chalcopyrite ZnGeP2 [I-42d]; AMSET without the carriers' screening of phonons (r²SCAN's bands fitted to HSE06's, with spin-orbit coupling); AMSET carrier mobility at a p-type doping level of 10¹⁹ cm⁻³ and T = 300 K 123 cm² V⁻¹ s⁻¹